Computed values

Within RPBE ΔSCF on r2SCAN+rVV10 geometries, a surface Ta atom (bonded to H and 10 Ta; level with the adsorbate-free surface's top heavy atom; one of 2 alike) beside reacted MgCp2 (split into C10H8Mg (on Ta) and 2 × H (on Ta)) on bare Ta(110) (coverage 0.81 per nm²) (remark: its lab check passed, but had no case like this; other products may be lower) is found to have a BE(Ta 4f7/2) relative to the Fermi edge with single-line experimental calibration of 21.91 eV and a Ta 4f7/2 chemical shift referenced to the substrate's own Ta 4f7/2 line of 0.35 eV.